A Ga atom (bonded to 5 O; 3.54 Å from the defect) at an O vacancy holding two H (charge 0; as two H on metals; the missing O was bonded to 3 Ga; nearest metals Ga at 1.7 Å, Ga at 1.9 Å, Ga at 2.1 Å, Zn at 2.9 Å and Ga at 3.0 Å) in amorphous Ga-Zn-O with Ga:Zn = 5:1 was studied in r2SCAN (remark: such values missed their lab check; a learned potential made the glass; the sign means little, as η is near 1), where its quadrupole coupling C_Q of ⁷¹Ga equals 18.6 MHz and its field-gradient asymmetry η equals 0.90. Within RPBE//rev-vdW-DF2, the reaction Ir(EtCp)(chd)* → Ir(cyclo[C(CH2CH2)CHCHCHCH])(chd)* + H* on Ir(100) (chd: 1,3-cyclohexadiene) (remark: this method puts whole depositions too far uphill; an adsorbed state has a lower form, perhaps behind a barrier; an adsorbate's ring lies on the surface, and has nearly left its metal) is found to have a reaction energy (each species adsorbed separately) of -2.42 eV. Within r2SCAN+rVV10, polar o-Hf0.5Zr0.5O2 co-doped on the cation sublattice with Y (6.25%) and W (3.12%) (stress-free, one quasi-random Zr15Hf14Y2WO64 cell) (remark: not checked against measurements) is found to have a Hill bulk modulus of 209 GPa and a Hill shear modulus of 109 GPa. the Si monovacancy on the mixed Si–W termination of C11b WSi2(103) (ideal cut) was studied in RPBE + transition-state theory with r2SCAN vibrations (remark: the same calculation in r2SCAN missed its lab check on pure metals' adatoms; this ideal face wouldn't be stable in equilibrium; may not be converged with the cell's size), where its log10 of the surface mass-transport diffusivity δD in cm³/s at 100 °C (along [010], stoichiometric crystal) equals -37.9, its log10 of the surface mass-transport diffusivity δD in cm³/s at 300 °C (along [010], stoichiometric crystal) equals -28.4 and its log10 of the surface mass-transport diffusivity δD in cm³/s at 400 °C (along [010], stoichiometric crystal) equals -25.7. defect complex of an oxygen vacancy and an added sulfur atom near the a-Al2O3/a-SiO2 heterointerface (0.6 Å into the amorphous Al2O3 from interface 1) was studied in TASK (remark: one site in one model; the glass itself may hold the carrier; includes a wider rearrangement of the stack; its depth differs with its charge; the same calculation in HSE06 missed its lab check), where its transition level above valence band of amorphous Al2O3 (+2/0) equals 0.32 eV. Within B3LYP-D4/C-PCM, the second intermediate in the aqueous cleavage of the Si-N bond of Si(OH)2F-NHSiH3 (a cluster model of silicon nitride) by HF2⁻ with NH4⁺ (3 further explicit waters, etchant at 1 mol/L, its parts already together, associative path; at this point: adduct) is found to have a Si-N distance (bond to the leaving group) of 1.971 Å. Hf on Al's site next to Hf on Al's site in α-Al2O3 (R-3c) (charge -2) was studied in r2SCAN, where its Bader charge of O (one atom 3.0 Å from the defect's centre) equals -1.62 e, its Bader charge of O (mean over 3 atoms 3.1 Å from the defect's centre) equals -1.62 e, its Bader charge of O (mean over 3 atoms 3.6 Å from the defect's centre) equals -1.64 e, its Bader charge of Al (one atom 3.8 Å from the defect's centre) equals 2.51 e, its Bader charge of O (one atom 4.4 Å from the defect's centre) equals -1.65 e and its Bader charge of O (one atom 4.8 Å from the defect's centre) equals -1.65 e. a Se vacancy with added Cl near the interface of amorphous HfO2 on monolayer WSe2 (1.6 Å into the monolayer WSe2 from interface 1) was studied in HSE06+D3(BJ) (remark: one site in one model; its depth differs with its charge), where its net spin moment (charge state -3) equals 0.00 μB, its length of the Cl atom's shortest bond, to Hf (charge state -3) equals 2.372 Å and its intrinsic atomic orbital (IAO) charge of the Cl atom (charge state -3) equals -0.40 e. The reaction Si-O + H2S → Si-SH + H-O of one molecule with one Si-O bond in organosilicate glass (SiCOH) with 25% of the bridging O atoms replaced by CH2 (Si32C16O48H32 supercell) (at one 1.63 Å bond picked for a low transition state, with the attacked Si bonded to 3 O and 1 C, and the leaving O to 2 Si at an angle of 138° to the bond) was studied in r2SCAN+rVV10 (remark: not checked against measurements; the glass is a bond-switching model), where its energy of the molecule beside the bond before it reacts (relative to the free gas and the empty glass) equals -0.47 eV. Within r2SCAN, an O atom (bonded to 3 In and 1 Ga; 3.91 Å from the defect) at interstitial H (charge -1; as H on metal; nearest metals In at 1.9 Å, In at 1.9 Å, In at 2.4 Å, In at 3.1 Å and In at 3.2 Å) in amorphous In-Ga-O with In:Ga = 3:1 (remark: not checked against measurements; a learned potential made the glass; usually not the lowest form at this charge; without the cell's charged background, about 0.2 eV higher per unit of positive charge; with the core hole its sign may differ) is found to have an initial-state O 1s binding-energy shift (relative to its element's mean in the defect-free film) of 0.26 eV and an initial-state O 1s binding-energy shift (relative to the same atom without the defect) of -0.10 eV. Within RPBE, a 5-atom In cluster on bare C54-TiSi2(001) (lowest form found, unreacted with the surface) (remark: the same calculation in r2SCAN+rVV10 missed its lab check; rests on an intact structure that is metastable against reacting with the surface; the thin slab distorts; the surface is metastable, as it has a lower form) is found to have a binding energy per atom against isolated adatoms (positive if bound) of 0.17 eV, an energy to detach one atom as an isolated adatom of 0.22 eV and an energy to split into adsorbed clusters of 3 and 2 atoms of 0.15 eV. Within HSE06, diffusion of the S_As-V_As complex in gallium(III) arsenide (path: the lowest for long-range travel, charge -2) (remark: a rival form or path lies close; the same calculation in r2SCAN missed its lab check) is found to have a migration volume (positive if pressure raises the barrier) of -11.4 Å³, a slope of the migration barrier with tensile biaxial strain in the (001) plane (minimum over orientations) of -28 meV/%, a slope of the migration barrier with tensile biaxial strain in the (001) plane (maximum over orientations) of 131 meV/%, a slope of the migration barrier with tensile strain under uniaxial stress along [110] (minimum over orientations) of -97 meV/% and a slope of the migration barrier with tensile strain under uniaxial stress along [110] (maximum over orientations) of 162 meV/%. A Ga atom (bonded to 4 O; 3.15 Å from the defect) at an O vacancy with two H 3.9 and 4.1 Å away (charge 0; as two H on metals; the missing O was bonded to 3 Ga; the metals nearest to the vacant site are Ga at 2.1 Å, Ga at 2.1 Å, Ga at 2.8 Å, Ga at 2.9 Å and Ga at 2.9 Å) in amorphous In-Ga-O with In:Ga = 1:5 was studied in LAK on r2SCAN geometries (remark: such values missed their lab check; a learned potential made the glass; includes a lasting rearrangement of the glass), where its quadrupole coupling C_Q of ⁷¹Ga equals -16.8 MHz. gaseous InBr3(py) (name: tribromo(pyridine)indium) was studied in G0W0@ωB97X-D3(BJ)//ωB97X-D3(BJ), where its binding energy of occupied level 1 (counted from the highest, with levels of like energy grouped) equals 10.1 eV. Within r2SCAN+rVV10//rev-vdW-DF2, the conversion of one adsorbed N2H4 to 2 adsorbed NH2 species on the rhodium (111) surface precovered by CO at an areal density of 9.9 per nm² (1.01 nm² cell) (remark: the same calculation in rev-vdW-DF2 missed its lab check on clean surfaces' barriers; any barrier to entering the layer is left out; the slab's lower magnetic state isn't used) is found to have an energy of the transition state relative to the gas-phase reactant of -1.01 eV. Ca on Al's site in wurtzite AlN (P63mc) (charge +1, spin 1, about Cs symmetry, nucleus: Al with 4 N at 1.85 to 1.91 Å, 1.91 Å from the atom with the most spin, mean of 2 alike) was studied in HSE06 (remark: the isotropic part lacks core polarization), where its principal ²⁷Al hyperfine value (smallest in size) equals -13.2 MHz, its principal ²⁷Al hyperfine value (middle in size) equals -14.2 MHz and its principal ²⁷Al hyperfine value (largest in size) equals -14.6 MHz.